{"formula": "BO3S3Y3", "sg": "No. 2", "case": "at 600 K", "xc": "r2SCAN", "lattice thermal conductivity along the a axis [W/m-K]": 2.0, "lattice thermal conductivity along the b axis [W/m-K]": 1.5, "lattice part of the thermal conductivity along c [W/m-K]": 1.7}
{"formula": "InIr2Nb2Sb", "sg": "No. 122", "case": "at 600 K", "xc": "r2SCAN", "lattice thermal conductivity along the a axis [W/m-K]": 7.5, "lattice thermal conductivity along the b axis [W/m-K]": 7.5, "lattice part of the thermal conductivity along c [W/m-K]": 7.2}
{"formula": "DyVO4", "sg": "I41/a", "case": "at 600 K", "xc": "r2SCAN", "phonon thermal conductivity (κph) [W/m-K]": 3.6, "kL (no isotope scattering) [W/m-K]": 3.6, "phonon thermal conductivity κph in grains of size 100 nm [W/m-K]": 2.9, "thermal diffusivity of the lattice [mm²/s]": 1.1, "heat capacity at constant volume (Cv) [MJ/(m³ K)]": 3.22, "anharmonic linewidth/frequency (heat-capacity-weighted, %)": 3.6}
{"formula": "PtIn8O8", "sg": "Fm-3m", "case": "at 300 K", "xc": "r2SCAN", "phonon thermal conductivity (κph) [W/m-K]": 12, "kL (no isotope scattering) [W/m-K]": 12, "phonon thermal conductivity κph in grains of size 100 nm [W/m-K]": 5.3, "thermal diffusivity of the lattice [mm²/s]": 5.4, "heat capacity at constant volume (Cv) [MJ/(m³ K)]": 2.20, "anharmonic linewidth/frequency (heat-capacity-weighted, %)": 1.8}
{"formula": "CrN2", "sg": "No. 187", "case": "at 600 K", "xc": "r2SCAN", "lattice thermal conductivity along the a axis [W/m-K]": 75, "lattice thermal conductivity along the b axis [W/m-K]": 75, "lattice part of the thermal conductivity along c [W/m-K]": 100}
{"formula": "Ba2PN3", "sg": "P-1", "case": "at 300 K", "xc": "r2SCAN", "phonon thermal conductivity (κph) [W/m-K]": 1.8, "kL (no isotope scattering) [W/m-K]": 1.8, "phonon thermal conductivity κph in grains of size 100 nm [W/m-K]": 1.5, "thermal diffusivity of the lattice [mm²/s]": 1.0, "heat capacity at constant volume (Cv) [MJ/(m³ K)]": 1.80, "anharmonic linewidth/frequency (heat-capacity-weighted, %)": 3.1}
{"formula": "Ca2O3V", "sg": "No. 71", "case": "at 600 K", "xc": "r2SCAN+U", "lattice thermal conductivity along the a axis [W/m-K]": 12, "lattice thermal conductivity along the b axis [W/m-K]": 10, "lattice part of the thermal conductivity along c [W/m-K]": 9.8}
{"formula": "GdO2Rb", "sg": "No. 166", "case": "at 600 K", "xc": "r2SCAN", "lattice thermal conductivity along the a axis [W/m-K]": 3.8, "lattice thermal conductivity along the b axis [W/m-K]": 3.8, "lattice part of the thermal conductivity along c [W/m-K]": 1.8}